Crystal & System & Functional & Remark & Shortest hydrogen bond (O-H···Cl, from the surface's H to the acceptor) [Å] & Largest change in Si-Cl bond length on adsorption [Å] \\
\hline
SiCl$_{4}$ on amorphous SiO$_{2}$ with 4.1 OH/nm² & molecular adsorbate, areal density 0.69 nm⁻² & r²SCAN+rVV10 & one small patch, and a learned potential made the glass; the surface is metastable, as it has a lower form & 2.49 & 0.021 \\